DFT results

With r2SCAN+rVV10, we obtain for the etch step SF6(g) → 4 F (each on 1 Si) + SF2 (on 1 C) (SF6 breaking its S-F bond) on uncovered 4H-SiC(11$\bar{2}$0) (1.07 nm² cell) an atomic charge of the reacting S atom at the transition state from Bader analysis of 3.81 e and an atomic charge of the reacting F atom at the transition state from Bader analysis of -0.71 e.